Simulation summary

| compound | symmetry | method | offset of the lowest direct bandgap above the fundamental bandgap in one-shot GW before excitonic corrections [eV] |
|---|---|---|---|
| Ca6N3ClF2 | P-3m1 | G0W0 from r2SCAN | 0.00 |
| S3Zr | #11 | G0W0 from r2SCAN | 0.08 |
| Al6Na8O25Si6 | #146 | G0W0 from r2SCAN | 0.00 |
| BaSn3S4 | Pm | G0W0 from r2SCAN | 0.00 |
| ordered In0.75Al0.25N | #8 | G0W0 from r2SCAN | 0.00 |
| AlTaO4 | C2/m | G0W0 from r2SCAN | 0.31 |
| BaO3Si | #2 | G0W0 from r2SCAN | 0.00 |
| ordered Sn0.5Ge0.5O2 | #113 | G0W0 from r2SCAN | 0.00 |
| Mg2ZnP2 | P3m1 | G0W0 from r2SCAN | 0.48 |
| ordered Ba0.6Sr0.4Cl2 | #166 | G0W0 from r2SCAN | 0.27 |
| Al4O7Sr | #15 | G0W0 from r2SCAN | 0.00 |
| CaCl3Rb | #167 | G0W0 from r2SCAN | 0.01 |
| hexagonal Al4C4Si | - | G0W0 from r2SCAN | 0.71 |